First-principles data

V2CAsP (space group P2/m) / DFT-LDA / calculated band gap 0.00 eV
1T-VS$_2$ (space group P-3m1), +2.4% uniaxial strain along [11-20], other dimensions held / r2SCAN meta-GGA / net moment 0.33 μB/atom
InB$_3$P$_2$As$_2$ (space group Amm2) / HSE06 hybrid DFT / elastic Debye temperature 510.9 K
Hf2PdN (space group P63/mmc) / DFT (PBEsol) / phonon-limited resistivity at 300 K 39.3 μΩ cm
HfMo$_2$TiN$_2$ (space group Pm) / r²SCAN+SOC / energy of formation -0.94 eV/atom
HfZrPd3Ag (space group Imm2) / SevenNet-0 (machine-learned potential) / volume 17.8 Å³/atom
BaMgAgGe$_2$ (space group I-4m2) / r²SCAN+D3(BJ) / energy of formation -0.49 eV/atom
CdHg$_5$Te$_6$ (space group P3m1) / HSE06 hybrid DFT / volume 35.3 Å³/atom
ScAgSSe (space group R-3m) / HSE06 hybrid DFT / calculated smallest direct gap 2.463 eV / hole mass (harmonic mean over directions) 0.862 m_e
Ga$_4$PAsSb$_2$ (space group R3m), at 3 GPa / optB88-vdW / density of states within about 0.2 eV of the Fermi level 0.033 states/eV per atom
Mn$_2$Ge (space group P6$_3$/mmc), +1% biaxial strain in the (0001) plane / r2SCAN meta-GGA / density of states within about 0.2 eV of the Fermi level 0.552 states/eV per atom / spin polarisation near the Fermi level -31.46 % / largest spin moment on one atom 3.507 μB / energy relative to the unstrained cell 2.220 meV/atom / mean in-plane stress, positive in tension 2.555 GPa
MgRhZn (space group P-62m) / DFT (PBEsol) / elastic constant C33 137.2 GPa / elastic constant C44 36.41 GPa / Poisson's ratio (Hill average) 0.393 / longitudinal speed of sound in a polycrystal 4.644 km/s / transverse speed of sound in a polycrystal 1.948 km/s / elastic Debye temperature 261.8 K